First-principles data

1. MgVGe in P4/nmm: r2SCAN meta-GGA ħω_p 0.82 eV, rms Fermi velocity ⟨v_F²⟩^(1/2) 2.24 ×10⁵ m/s, interconnect figure of merit ρλ 174 ×10⁻¹⁶ Ω m², ωp,min 0.71 eV, ωp,max 1.02 eV, product of bulk resistivity and mean free path (ρ0λ) along the optimal axis 114 ×10⁻¹⁶ Ω m²
2. PtP2O6 in Pmna, orthorhombic: r2SCAN meta-GGA m*h,b 2.2 m0, effective mass of holes in the c direction 4.4 m0